compound & space group & system & theory & remark & result \\
\hline
hafnon (hafnium orthosilicate) & - & Vac_Hf-Si_Hf complex, charge -1, spin 1/2, about C1 symmetry, nucleus: Hf with 8 O at 2.10 to 2.26 Å, 4.55 Å from the atom with the most spin & r2SCAN on HSE06 geometries & - & net spin on the atom (in its Voronoi cell) -0.001 electrons \\
the reaction Ru(acac)2(CO)2* + O* → Ru(acac)(CO)2* + CH3C(O)2CHC(CH3)O* on Ru(10-15) & - & acac: acetylacetonate & rev-vdW-DF2 & the barrier may be far too high, as the path may not begin at the reactant's lowest pose; DFT didn't follow the whole path & zero-point correction to the forward barrier -0.11 eV \\
m-hafnia & - & W_Hf-Sn_Hf complex, charge -2, spin 1, about C1 symmetry, nucleus: Sn with 4 O at 2.16 to 2.47 Å, part of the defect, 3.25 Å from the atom with the most spin & DD-PBE0 on HSE06 geometries & the isotropic part lacks core polarization & isotropic ¹¹⁹Sn hyperfine coupling a 12.7 MHz; axial ¹¹⁹Sn hyperfine coupling b (A∥ = a + 2b) -4.07 MHz \\
polar Pca2_1 Hf0.5Zr0.5O2(001) slab between the Ti faces of two TiN(111) electrodes shorted together & - & 8 cation planes thick, ordered alloy, rock-salt TiN strained to fit the film, abrupt single-domain model, polarization counted from cubic fluorite, with 1 O removed for each outermost cation at its top interface, at the bottom electrode & PBEsol on r2SCAN+rVV10 geometries & the same calculation in r2SCAN+rVV10 missed its lab check; a band edge is near the Fermi level in r2SCAN+rVV10, so carriers may spill into the film; electrons in the film probably pin an interface's barrier; includes any change in the interface's bonding & change in the electron barrier on polarization switching (pointing away from the electrode minus toward it) 0.36 eV \\
rearranged clean β-Si3N4(0001) + 2.7 H(ads) per nm² & - & reaction H(g) → H(surface), simulation cell with a 1.50 nm² cross-section parallel to the surface & HSE06//r2SCAN+rVV10 & not checked against measurements; its edge-sharing tetrahedra may be unusually reactive & mean reaction energy (from zero up to this coverage) -3.71 eV \\
a single Mg adatom on bare GaAs(110) & - & - & DFT (PBEsol) & the same calculation in r2SCAN+rVV10 missed its lab check on metal adatoms & adsorption energy from the free atom (negative if bound) -1.524 eV \\
reaction Ir(CH3C(O)CHC(CH2)O)(acac)* → Ir(acac)* + CH3C(O)CHC(CH2)O* on Al/Ir-terminated IrAl(110) & - & acac: acetylacetonate & rev-vdW-DF2 & - & Ir-O distance in the transition state (breaking bond) 2.47 Å; magnitude of the transition state's imaginary frequency (rigid slab) 88 cm-1; net Bader charge on the adsorbate in the transition state -1.51 e \\
magnesium aluminum oxide spinel & Fd-3m & Ti_i center & DD-RSH-CAM & a lower state may be missing; less sure for a partly filled d or f shell; the host's gap may be too wide; this method missed its lab check & transition level above valence band (+1/0) 8.59 eV; transition level below conduction band (+1/0) 0.65 eV; transition level above valence band (0/-2) 8.62 eV; transition level below conduction band (0/-2) 0.62 eV \\
reaction of the HF2⁻ anion with SiF3–Ge(SiH3)3 (model compound for SiGe) that cleaves the Si–Ge linkage in water & - & with 3 extra explicit water molecules and 1 M etchant, via an associative route & PBE0-D3(BJ)/SMD//B3LYP-D4 & this method missed its lab check; the vibrations don't confirm a saddle & Gibbs energy of the first transition state relative to the separated reactants (Si-F forms, 25 °C) 29.9 kJ/mol \\
Bi at the Σ9 (221)[1-10] symmetric tilt grain boundary in bcc Mo & - & one solute atom per 0.89 nm² & DFT (r2SCAN) & this method missed its lab check & segregation energy from a substitutional site in bulk Mo (negative if bound) (most stable site) -1.93 eV \\
H/4H-SiC(000-1) at a coverage of one H on every surface C site & - & etch step (*Si)3CH + NF2(g) → (*Si)3C• + NHF2(g) (NF2• taking H), computational cell spanning 0.98 nm² in the surface plane & HSE06-D3(BJ)//r2SCAN+rVV10 & this method missed its lab check on barriers; on the hexagonally stacked one of this polytype's two terraces; semilocal DFT tends to lower or remove radicals' barriers; the product is barely a minimum & reverse barrier (from the adsorbed products) 0.07 eV \\
gas-phase dissociation CoCp(C2Me2) → CoCp + MeC≡CMe & - & C2Me2: 2-butyne & B2GP-PLYP-D3(BJ)//ωB97X-D3(BJ) & not checked against measurements; a ground state's spin is unsure; spin-contaminated & bond dissociation energy at 0 K 1.60 eV \\
clean Co(0001) & - & W atom (in F4W; bonded to 4 F, and to Co of the surface) of the adsorbed product of the step WF5* → WF4* + F* (earlier: WF6 dissociates at its bond to F), at a coverage of 1.19/nm² & PBEsol ΔSCF on r2SCAN+rVV10 geometries & its lab check passed, but had no case like this; its calibration, in a metal, may not carry over; the product may have lower forms; less sure for a transition metal in a compound & core-level W 4f7/2 binding energy (from the Fermi level, calibrated to one measured line) 33.55 eV \\
amorphous In-Ga-Zn-O (In:Ga:Zn = 2:1:2) & - & Ga atom (bonded to 4 O; 3.51 Å from the defect) at an O vacancy (charge +2; the missing O was bonded to 2 In, 1 Ga and 1 Zn; nearest metals Ga at 1.6 Å, Zn at 1.9 Å, In at 2.5 Å, In at 2.7 Å and In at 3.3 Å) & LAK on r2SCAN geometries & such values missed their lab check; a learned potential made the glass; includes a lasting rearrangement of the glass & quadrupole coupling C_Q of ⁷¹Ga -8.8 MHz \\
aqueous oxidation of the Si-Si bond of SiH-Si at a corner of a ten-atom cage cut from silicon and capped with H, as on a (111) face (a cluster model of silicon) by peracetic acid with HF & - & microsolvated by 3 additional waters, 1 M etchant with its components preassociated, oxidation via a stepwise route & LC-ωPBE-D3(BJ)/SMD//B3LYP-D4 & this method missed its lab check & Gibbs energy barrier at 25 °C (largest rise from the reactants or any minimum reached first) 134.1 kJ/mol; log10 of the Eyring rate per bond in s⁻¹ (25 °C, 1 mol/L of preassociated etchant) -10.7 \\
non-crystalline In-Zn oxide of metal composition In:Zn = 1:1 & - & Zn atom (neighbours O at 1.90, 1.92 and 2.01 Å; H at 1.66 Å; nearest metal Zn at 2.98 Å; 1.66 Å from the defect) at an O vacancy holding two H (charge +2; as one H on metal and a hydroxyl; the missing O was bonded to 3 In and 1 Zn; nearest metals Zn at 1.8 Å, In at 2.2 Å, In at 2.3 Å, In at 2.8 Å and In at 3.0 Å) & DFT (r2SCAN) & such values missed their lab check; a learned potential made the glass; the sign means little, as η is near 1 & quadrupole coupling C_Q of ⁶⁷Zn 16.8 MHz; field-gradient asymmetry η 0.97 \\